{"formula": "diamond (C)", "case": "platinum at a substitutional site, charge +1, spin 1/2, about C3v symmetry, nucleus: C with 3 C at 1.50 Å and 1 Pt at 1.86 Å, with the most spin", "xc": "PBEsol on HSE06 geometries", "A_iso(¹³C) [MHz]": 34.3, "¹³C anisotropic hyperfine parameter b (A∥ = a + 2b) [MHz]": 40.1, "local spin population from Voronoi analysis [electrons]": 0.314}
{"formula": "4H-SiC", "sg": "P63mc", "case": "Al on Si's site next to vanadium (V, which isn't a vacancy) on Si's site, 4H polytype, charge -1, spin 1/2, on the hexagonal site of Si and the quasi-cubic site of Si, about Cs symmetry, nucleus: C with 3 Si at 1.86 to 1.88 Å and 1 V at 1.98 Å, 1.98 Å from the atom with the most spin", "xc": "r2SCAN on HSE06 geometries", "remark": "in a test radical the isotropic part was over 25% off the all-electron value", "A_iso(¹³C) [MHz]": -16.2, "¹³C anisotropic hyperfine parameter b (A∥ = a + 2b) [MHz]": -1.08}